Task: estimate the DFT (PBEsol) result for W substituting for Mo in TiMoN2 (P63/mmc) (1 in 8).
Answer: substitution energy 0.1 eV

Q: What does DFT-LDA give for a 2D slab of SbAsO3 (P21/c) (1 layer thick) (remark: doubtful: it includes the strain energy of another functional's geometry)?
A: The formation energy is -1.5 eV per atom.

Q: What does r2SCAN meta-GGA give for a Mn substitutional on W (next to 6 Si, 2 Ti and 4 W) in W2Ti3V3Si8 (Pmm2) (1-in-4 replacement)?
A: The substitution energy is 0.1 eV.

Q: What does HSE06 hybrid DFT give for a (11-20) film of HgAsP (about 9 Å thick (on the ordered crystal's own axes), with Bi for the outermost P)?
A: The VBM depth below vacuum is 4.2 eV.

Task: estimate the r2SCAN meta-GGA result for a Te substitutional on Se (site 2 of 3) in HfSn3S5Se3 (Cm) (1-in-6 replacement).
Answer: lattice parameter along the a axis 12.85 Å, b-axis lattice constant 7.693 Å, c 7.458 Å, mean dopant–neighbour distance over the 3 closest atoms 2.867 Å and volume change per atom 1.759 %

Task: estimate the HSE06 hybrid DFT result for Pb2AlBiO6 (Fm-3m) (remark: doubtful: two programs disagree under PBEsol).
Answer: calculated band gap 1.5 eV

Task: estimate the PET-OMat-S (machine-learned potential) result for a neutral native Y interstitial in Y2Pd4ZnSi3 (P-4m2) (vs. pure elements, 30 atoms/cell).
Answer: ΔE_f 3.0 eV

Q: What does PET-OMat-S (machine-learned potential) give for the BaRh2GeP (100) surface (I4mm) (4.0 Å thick film)?
A: The surface energy γ is 1.1 J m-2.

Q: What does optB88-vdW give for a Nb substitutional on Zr in Zr2PdAl3 (R-3m) (1-in-8 replacement) (remark: doubtful: it includes the strain energy of another functional's geometry)?
A: The substitution energy is 0.5 eV.

Q: What does SG4 give for Ba6NO3F2 (C2/m)?
A: The average DOS within approximately ±0.4 eV of the Fermi level is 0.198 states/eV per atom.

Q: What does r²SCAN+SOC give for a neutral Si antisite on the Ge site (site 2 of 2) in Sn5Ge2Si5 (P3m1) (vs. pure elements, 36 atoms/cell) (remark: doubtful: it includes the strain energy of another functional's geometry)?
A: The ΔE_f is 0.1 eV.

Task: estimate the r²SCAN+SOC result for the HfPt2Cu (100) surface (I4/mmm) (5.9 Å thick film) (remark: doubtful: it includes the strain energy of another functional's geometry).
Answer: surface energy γ 2.4 J m-2

Q: What does DFT (PBEsol) give for the (110) surface of La2PdZn (P21/m) (10.6 Å film)?
A: The average DOS within approximately ±0.2 eV of the Fermi level is 1.083 states/eV per atom.

Q: What does HSE06 hybrid DFT give for Ba2MgAu6Al (R-3m)?
A: The calculated band gap is 0.0 eV.

Task: estimate the HSE06 hybrid DFT result for MgSnP2O8 (C2/m).
Answer: calculated largest E_g near the Fermi energy 4.941 eV and calculated HOMO-LUMO gap 4.941 eV

Task: estimate the r2SCAN meta-GGA result for FeRh2Ge (I4/mmm).
Answer: compression modulus 221 GPa

Task: estimate the r²SCAN+D3(BJ)+SOC result for a 2D slab of RaGa2Br6 (R3) (layer count 2) (remark: doubtful).
Answer: VBM depth below vacuum 7.0 eV

Task: estimate the MACE-MPA-0 (machine-learned potential) result for BaAl2Se2Te2 (Cccm).
Answer: cell volume per atom 34 Å³/atom

Task: estimate the PET-OMAD-S (machine-learned potential) result for K2HfH6 (P-62m).
Answer: compression modulus 35 GPa

Q: What does DFT (PBEsol) give for TiVGe (I4/mmm)?
A: The formation energy is -0.6 eV per atom.

Q: What does r2SCAN meta-GGA give for the Ta2CN (11-20) surface (P3m1) (6.5 Å thick film)?
A: The work function φ is 3.9 eV.

Task: estimate the HISS result for Ag3Hg2In3Te2Se6 (P1).
Answer: calculated band gap 0.9 eV

Task: estimate the r2SCAN meta-GGA result for Ta5MoIr6 (Pm).
Answer: average DOS within approximately ±0.4 eV of the Fermi level 0.661 states/eV per atom and energy of mixing ΔE_mix (reference states: MoIr and TaIr, both in space group Pmma) -9.891 meV/atom

Task: estimate the HSE06 hybrid DFT result for a Co substitutional on Bi in Bi2Se3O10 (C2/c) (1-in-4 replacement).
Answer: calculated largest E_g near the Fermi energy 2.592 eV, calculated HOMO-LUMO gap 2.592 eV, total magnetic moment per cell 4 μB and max. atomic spin moment m_s 3.111 μB